First-principles data

tetragonal (P42/nmc) Hf0.5Zr0.5O2 with Ge on 3.12% of the cation sites, stress-free, one quasi-random Zr16Hf15GeO64 cell by DFT (LDA) (remark: the same calculation in r2SCAN+rVV10 missed its lab check; functionals disagree widely) => one third of the trace of the static dielectric tensor at fixed strain 38.0, lowest principal low-frequency permittivity at constant strain, electronic plus ionic 21.3, intermediate principal static dielectric constant (strain-clamped) 45.0, largest principal low-frequency dielectric constant, clamped (fixed strain) 47.6
h-BN, Ce_B center, atoms exchanged with reservoirs of the pure elements by DFT-HSE06 (remark: a hybrid suits this metal reservoir poorly; not checked against measurements) => E_form (EF at midgap) 3.55 eV, ground-state defect charge for EF − EV = Eg/2 0.00 e, E_f(q = +1, EF = E_VBM) 1.36 eV, E_f(q = 0, EF = E_VBM) 3.55 eV, E_f(q = -1, EF = E_VBM) 8.47 eV, E_f(q = -2, EF = E_VBM) 13.94 eV
amorphous 1:3:2 indium-gallium-zinc oxide, O atom (bonded to 1 In and 2 Zn at 1.88 to 2.12 Å), pristine, quenched model 2 by DFT-r2SCAN (remark: such values missed their lab check; a learned potential made the glass) => C_Q(¹⁷O) 6.01 MHz, EFG asymmetry parameter η 0.45
MoO2Cl2/Si(100)-(2×1)-Cl (one Cl bonded to each dimer atom), adsorbed as the whole molecule, 0.85 per square nanometre by r2SCAN+rVV10 (remark: not checked against measurements; at best metastable, as a reacted form is lower in r2SCAN+rVV10) => adsorption energy (negative if bound) -0.31 eV
cyclo[CH(SiI3)CHCHCHCH]* → cyclo[CH(SiI2)CHCHCHCH]* + I* on Co/Si-terminated CoSi(100) by RPBE//rev-vdW-DF2 (remark: not checked against measurements; a bond is so stretched that an adsorbate may be little more than its pieces) => ΔE of reaction with adsorbates at infinite separation -1.66 eV
intermediate in the aqueous cleavage of the Si-O bond of Si(CH3)(OH)2-OSiH3 (a cluster model of a low-k organosilicate) by water (helped by NH4⁺), 3 further explicit waters, etchant at 1 mol/L, associative path; at this point: adduct by B3LYP-D4/C-PCM => silicon–oxygen separation along the bond to the leaving group 1.766 Å
isolated system of one neutral xenon atom and one neutral bismuth atom, pair energy minus the sum of the isolated-atom energies, lowest state found by scalar-relativistic ωB97M-V (remark: not checked against measurements) => interaction potential at an internuclear distance of 0.9 Å 629.7 eV, interaction potential at an internuclear distance of 1 Å 405.0 eV, interaction potential at an internuclear distance of 1.1 Å 265.7 eV
β-Si3N4(0001) with NH2 and NH coverages of 6.0 and 6.0 nm⁻², band of the antisymmetric C-H stretch of CH3 bonded to N (the higher in wavenumber of 2 such; 3 modes per cell) at the reacting site after the step N-H* + Hf(NMe2)4 → N-Hf(NMe2)3* + HNMe2, computational cell 1.5 nm² in area by r2SCAN+rVV10 (remark: such values missed their lab check in r2SCAN+rVV10; the product may have lower forms) => harmonic band position averaged over modes with intensities as weights 3063 cm^-1, fundamental frequency in the Morse oscillator model 2927 cm^-1, harmonic vibrational frequency upon H-to-D isotopic substitution 2264 cm^-1
gas-phase reaction TeH(NMe2) → TeH + NMe2 by a collision-limit estimate on CCSD(T)//PBE0-D3(BJ) (remark: not checked against measurements; spin-orbit coupling is treated only roughly) => maximum possible log10 k∞ at 200 °C, k∞ in s⁻¹ -0.8, maximum possible log10 k∞ at 300 °C, k∞ in s⁻¹ 2.4, maximum possible log10 k∞ at 400 °C, k∞ in s⁻¹ 4.7
rutile-type TiO2, (101)-oriented film under +0.5% biaxial strain, space group P1 by DFT-PBEsol (remark: not checked against measurements; its symmetry isn't settled) => lowest optical phonon frequency at q = 0 (24-atom cell, no non-analytic correction) 9 cm^-1, ω_max(Γ) (optical modes, 24-atom cell, no LO-TO splitting) 789 cm^-1
dissociation of adsorbed SiF3N(CH3)2 into adsorbed SiF2N(CH3)2 and F on the Ni/Si-terminated NiSi(111) surface by RPBE//rev-vdW-DF2 (remark: the saddle is mainly another motion than the bond's breaking) => transition-state energy relative to the gas-phase reactant 1.11 eV
amorphous Ga-Zn oxide (Ga:Zn = 1:1), Ga atom (neighbours O at 1.78, 1.83, 1.84 and 1.87 Å; nearest metal Ga at 3.00 Å; 4.94 Å from the defect) at an O vacancy holding one H (charge 0; as H on metal; the missing O was bonded to 2 Ga and 2 Zn; nearest metals Zn at 1.9 Å, Ga at 2.1 Å, Ga at 2.1 Å, Zn at 2.3 Å and Zn at 3.2 Å) by DFT-r2SCAN (remark: a learned potential made the glass; this form is never the stable one in HSE06) => s-like net spin within the atom's PAW radius -0.002 electrons, p-electron spin moment of the atom within its PAW sphere -0.003 electrons, on-site d spin population (PAW sphere) 0.001 electrons
aqueous cleavage of the B-O bond of B(OH)2-OSi(OH)3 (a cluster model of borosilicate glass) by HF with HCl, microsolvated by 3 additional H2O, c(preassociated etchant) = 1 mol/L, associative path by ωB97M-V/C-PCM//B3LYP-D4 (remark: this method missed its lab check) => Gibbs energy change ΔG for forming the prereaction complex from the separated reactants at 25 °C 28.6 kJ/mol, free energy of TS1 (B–F formation with H transfer) relative to the isolated reactants at 25 °C 36.7 kJ/mol, Gibbs free energy of the first intermediate (adduct) relative to the separated reactants at 25 °C 27.3 kJ/mol, G(INT2, adduct) − G(separated reactants) at 25 °C 29.6 kJ/mol, Gibbs energy ΔG of the B–O bond-breaking transition state TS3 at 25 °C referenced to infinitely separated reactants 32.1 kJ/mol, relative free energy of the product complex (PC) at 25 °C, with the sum of the isolated reactants set to zero 14.1 kJ/mol
bixbyite In2O3 (Ia-3), O_i center, charge -1, spin 1/2, about C1 symmetry, nucleus: In with 6 O at 2.14 to 2.23 Å, 3.64 Å from the atom with the most spin by DFT-HSE06 (remark: this charge is never the stable one; the isotropic part lacks core polarization) => ¹¹⁵In hyperfine A-tensor eigenvalue with the smallest absolute value -53.7 MHz, ¹¹⁵In A-tensor principal component (middle in magnitude) -56.4 MHz, ¹¹⁵In HFC tensor principal value of greatest magnitude -56.8 MHz
wurtzite-structure Al0.75Sc0.25N containing 8.33 at.% calcium and 8.33 at.% titanium relative to total cations, stress-free, Al28Sc12Ti4Ca4N48 SQS supercell, one configuration by r2SCAN+rVV10 => κ⊥ (static, perpendicular to c, fixed strain) 10.20, εzz (static, z ∥ c) at constant strain 14.17
gas-phase dissociative ionization e⁻ + MgMe(NH2) → Mg(NH2)⁺ + CH3 + 2 e⁻ by B2GP-PLYP-D3(BJ)//ωB97X-D3(BJ) (remark: not checked against measurements) => thermodynamic threshold energy at 0 K 9.78 eV